First-principles data

Task: estimate the Tersoff (force field) result for SC16 GaAs (Pa-3) (-3% biaxial strain in the (111) plane).
Answer: E(ε) − E(0) -11.56 meV per atom and half-trace of the in-plane stress tensor (compression negative) -2.035 GPa

Task: estimate the r2SCAN result for In₅AlAs₆ (Cm) (uniaxial [100] strain of +3%, laterally clamped).
Answer: E(ε) − E(0) 8.234 meV per atom and axial stress under uniaxial loading (tensile positive) 3.127 GPa

Q: What does GFN1-xTB (tight binding) give for ordered Sn₀.₃₁₂₅Ge₀.₆₈₇₅ (Pmm2) ((010) biaxial strain, ε = -0.75%)?
A: The E(ε) − E(0) is 0.886 meV per atom and the half-trace of the in-plane stress tensor (compression negative) is -0.749 GPa.

Q: What does EAM (force field) give for Ta4MoWCo2 (P4/mmm) (+0.75% biaxial strain in the (110) plane)?
A: The E(ε) − E(0) is 0.662 meV per atom and the half-trace of the in-plane stress tensor (compression negative) is 0.893 GPa.

Q: What does PET-OMat-S (machine-learned potential) give for cubic SrTiO₃ ((110) biaxial strain, ε = -1%)?
A: The E(ε) − E(0) is 2.739 meV per atom and the half-trace of the in-plane stress tensor (compression negative) is -3.633 GPa.

Q: What does PBE give for In2Al5As5Sb2 (R3m) (+2% biaxial strain in the (0001) plane)?
A: The E(ε) − E(0) is 7.778 meV per atom and the half-trace of the in-plane stress tensor (compression negative) is 2.243 GPa.

Task: estimate the GFN1-xTB (tight binding) result for ordered In₀.₇₅Ga₀.₂₅N (P6₃mc) ((10-10) biaxial strain, ε = -1%).
Answer: E(ε) − E(0) 1.440 meV per atom and half-trace of the in-plane stress tensor (compression negative) -1.452 GPa

Q: What does PBE+D3(BJ) give for LuTlPI (R3m) ((0001) biaxial strain, ε = -3.6%)?
A: The E(ε) − E(0) is 20.68 meV per atom and the half-trace of the in-plane stress tensor (compression negative) is -3.224 GPa.

Q: What does MACE-MPA-0 (machine-learned potential) give for AlV (P-6m2) ((0001) biaxial strain, ε = +0.75%)?
A: The E(ε) − E(0) is 1.344 meV per atom and the half-trace of the in-plane stress tensor (compression negative) is 1.937 GPa.

Q: What does PET-OMat-S (machine-learned potential) give for W3Mn3Pt2 (P-6m2) (+3% biaxial strain in the (11-20) plane)?
A: The E(ε) − E(0) is 22.51 meV per atom and the half-trace of the in-plane stress tensor (compression negative) is 5.520 GPa.

Task: estimate the PET-OMat-S (machine-learned potential) result for In₆PNAs₂Sb₂ (Cm) (applied [100]–[010] shear of +2.4%).
Answer: E(ε) − E(0) 1.477 meV per atom and stress in shear 0.710 GPa

Q: What does GFN1-xTB (tight binding) give for Sn₅Si₇ (P3m1) ((10-10) biaxial strain, ε = +0.8%)?
A: The E(ε) − E(0) is 1.058 meV per atom and the half-trace of the in-plane stress tensor (compression negative) is 0.767 GPa.

Q: What does MACE-MPA-0 (machine-learned potential) give for a sheet of NbMoO4 (+1.2% biaxial strain in its plane)?
A: The E(ε) − E(0) is 5.839 meV per atom and the average in-plane stress σ_2D (+ tensile, − compressive) is 2.931 N/m.

Task: estimate the SevenNet-0 (machine-learned potential) result for AgAl (P-6m2) (+0.8% uniaxial strain parallel to [0001]).
Answer: E(ε) − E(0) 0.268 meV per atom and axial stress under uniaxial loading (tensile positive) 0.627 GPa

Task: estimate the PET-OMat-S (machine-learned potential) result for HfCo₆Ge₆ (P6/mmm) ((0001) biaxial strain, ε = -2.4%).
Answer: E(ε) − E(0) 17.84 meV per atom and half-trace of the in-plane stress tensor (compression negative) -9.573 GPa

Task: estimate the PBE+D3(BJ) result for HfSnSe₃Te (Cm) ((100) biaxial strain, ε = +3%) (remark: doubtful).
Answer: E(ε) − E(0) 12.92 meV per atom